Calculated properties

Crystal & Symmetry & Functional & Remark & Highest-frequency Γ mode without LO–TO splitting [cm⁻¹] \\
\hline
KLaCo2O6 & P4/mmm & MACE-MPA-0 (machine-learned potential) & without LO-TO splitting & 390 \\